DFT results

## diffusion of the Rh vacancy along the Σ3 (112)[1-10] symmetric tilt grain boundary in CsCl-type RhAl
RPBE results
remark: not checked against measurements
defect segregation energy, E_seg, from the RhAl bulk to the boundary (negative for attraction): -0.12 eV